Calculated properties

| Compound | Symmetry | Case | Method | Result |
|---|---|---|---|---|
| Hf2TiNi2 | #12 | Al substitutional on Ni, 1 in 14 | HSEsol | density of states within about 0.4 eV of the Fermi level 0.763 states/eV per atom |
| Zr3Zn2O (001) surface | #213 | 7.2 Å film | r²SCAN | density of states within about 0.2 eV of the Fermi level 0.708 states/eV per atom |